First-principles data

compound	space group	system	theory	computed band gap [eV]
trigonal Mg5ZnO6 (magnesium zinc oxide)	P-3m1	-	GLLB-SC	6.1
trigonal YGa2Ge2 (yttrium gallium germanide)	P-3m1	cell parameters taken from YAl2Ge2	PBEsol+SOC	0.0
hexagonal Mg4IrPdGe2 (magnesium iridium palladium germanide)	P-6m2	-	HISS	0.0
Ga4PAsSb2	Pmm2	-	DFT-HSE06	0.9